First-principles data

rSCAN predicts that CsBH₂F₂ (P4̄m2, tetragonal) (ordering with Pmm2 symmetry, 67% of pairs unlike) (remark: doubtful: it includes the strain energy of another functional's geometry) has a formation energy of -1.76 eV per atom.
r²SCAN+rVV10 gives In₂Sn₃S₃Te₃ (R3m, rhombohedral) a formation energy of -0.42 eV per atom.
DFT (LDA) gives K2MnF4 (Fmmm) (remark: doubtful: it includes the strain energy of another functional's geometry) a formation energy of -2.79 eV per atom.
HSE06+D3(BJ) predicts that CHN (I4mm, tetragonal) (remark: doubtful: it includes the strain energy of another functional's geometry) has a formation energy of 0.31 eV per atom.